CCSD(T)//ωB97X-D3(BJ) run on gas-phase DEA channel SiH3(OCH2CF3) + e⁻ → SiH3 + OCH2CF3⁻ (remark: not checked against measurements) finished: thermochemical onset at 0 K = 2.28 eV